Computed values

1. clean Ru(0001), reaction Ru(EtCp)(NC4H4) → Ru(EtCp)* + NC4H4* (Ru(EtCp)(NC4H4) = (ethylcyclopentadienyl)(pyrrolyl)ruthenium) at a full inhibitor layer of (dimethylamino)trimethylsilane (bound by SiMe3(NMe2) → SiC5H14N* + ½ H2; 1.9 per nm²), less one molecule per cell,, 1.57 nm² periodic slab model: rev-vdW-DF2//r²SCAN+rVV10 (remark: not checked against measurements; from a constrained structure, not a true saddle) transition-state energy (relative to the separated reactants) -1.07 eV, activation barrier (from the adsorbed state) 0.93 eV, shift of the transition-state energy by the inhibitor (inhibited less uninhibited surface, each at its best site) 2.10 eV
2. amorphous SiO2 with 4.1 OH per nm², reaction Ru(tmm)(CO)3 → Ru(tmm)(CO)2* + CO (Ru(tmm)(CO)3 = tricarbonyl(trimethylenemethane)ruthenium) at a full inhibitor layer of trimethoxy(phenyl)silane (bound by SiPh(OMe)3 + H* → SiC8H11O2* + CH4O; 2.1 per nm²), less one molecule per cell,, 1.45 nm² cell: HSE06-D3(BJ)//r²SCAN+rVV10 (remark: not checked against measurements; an unconfirmed saddle; one patch of a glass that a learned potential made; the reference layer relaxed to a lower form; the slab has a lower form) transition-state energy (relative to the separated reactants) 0.97 eV, activation barrier (from the adsorbed state) 1.80 eV, shift of the transition-state energy by the inhibitor (inhibited less uninhibited surface, each at its best site) 0.03 eV